Calculated properties

Within HSE06 on r2SCAN geometries, an O atom (bonded to 1 In and 3 Zn at 1.89 to 2.18 Å) in amorphous mixed oxide of indium, gallium and zinc in the atomic proportions 2:1:2 (defect-free, melt-quenched sample 7) (remark: such values missed their lab check; a learned potential made the glass; the sign means little, as η is near 1) is found to have a ¹⁷O quadrupole coupling constant (C_Q) of -1.81 MHz.
An O atom (bonded to 1 In, 1 Ga and 1 Zn; 3.47 Å from the defect) at interstitial H (charge +1; as a hydroxyl; nearest metals Ga at 2.4 Å, In at 2.6 Å, Ga at 2.7 Å, Ga at 2.7 Å and In at 3.2 Å) in amorphous In-Ga-Zn oxide (In:Ga:Zn = 3:2:1) was studied in DFT-r2SCAN (remark: such values missed their lab check; a learned potential made the glass), where its ¹⁷O quadrupole coupling constant (C_Q) equals 4.70 MHz and its electric field gradient asymmetry parameter equals 0.78.
An O atom (bonded to 2 Ga and 2 Zn at 1.88 to 2.13 Å) in amorphous mixed oxide of indium, gallium and zinc in the atomic proportions 1:3:6 (defect-free, melt-quenched sample 6) was studied in HSE06 on r2SCAN geometries (remark: such values missed their lab check; a learned potential made the glass), where its ¹⁷O quadrupole coupling constant (C_Q) equals -4.22 MHz.
Within HSE06 on r2SCAN geometries, an O atom (bonded to 3 Ga at 1.87 to 2.04 Å) in Ga-Zn-O in the amorphous phase (Ga:Zn at. ratio 5:1) (defect-free, melt-quenched sample 5) (remark: such values missed their lab check; a learned potential made the glass) is found to have a ¹⁷O quadrupole coupling constant (C_Q) of 4.85 MHz.